Task: estimate the MACE-MPA-0 (machine-learned potential) result for tetragonal VMnIr<sub>2</sub> (P4/mmm, #123).
Answer: shear modulus (Hill average) 156.4 GPa, Young's modulus (Hill average) 384.9 GPa, elastic constant C11 370.6 GPa, elastic constant C12 149.3 GPa, elastic constant C13 165.0 GPa and elastic constant C33 456.9 GPa